P at the Σ9 symmetric tilt grain boundary with [1-10] tilt axis and (221) habit plane in fcc Ir, most stable interstitial site, one solute atom per 0.89 nm² by r2SCAN meta-GGA (remark: this method missed its lab check) => solute segregation energy, referenced to a substitutional site in bulk Ir (negative values favour segregation) -2.12 eV